DFT results

According to optB88-vdW, La6As2P3Te [C2/m] has a density of states within about 0.4 eV of the Fermi level of 0.229 states/eV per atom. At the PBEsol level, K2Li2RhO4 [C2/m] shows a volume of 11.8 Å³ per atom.